With r2SCAN+rVV10, we obtain for PtCoO2(01-12)/ZnSe(110) a shortest distance across of 2.05 Å and an interface dipole of 0.144 eV.
Calculations on SrTiO3(110) deposited on LaTaO4(001), coincidence cell 2 with r2SCAN+rVV10 with HSE06 band edges yield a valence offset (film less substrate) of -0.249 eV and a conduction offset (film less substrate) of -1.91 eV.
Calculations on Sc3B4O (R-3m) with r²SCAN yield a magnetic moment of 0.00 μB per atom.
Calculations on 4H-SiC with an a-Y0.6Ge0.4O1.7 overlayer with r2SCAN with hybrid band edges (remark: a learned potential made the glass) yield a hole barrier of 2.20 eV.
With r²SCAN, we obtain for Ni3Ge on Si(111) an interface energy of -0.282 J/m².
Calculations on CdCl2(0001)/GeSe(100) with r2SCAN+rVV10 yield a work of separation of 0.227 J/m², a shortest distance across of 3.39 Å and an interface dipole of -0.0747 eV.
With r2SCAN+rVV10 with HSE06 band edges, we obtain for P63mc CdSe(10-10) on R-3m Bi2Te2S(0001) a valence offset (film less substrate) of -0.301 eV and a conduction offset (film less substrate) of 0.923 eV.
Calculations on CoSi2 on ZnSe(001) with r2SCAN with HSE06 band edges (remark: this method failed a lab check: a barrier's change between two contacts on one III–V crystal; this method failed a lab check: a barrier's change between two nitrides or other such compounds on Si or Ge) yield an electron barrier of 1.09 eV and a hole barrier of 1.20 eV.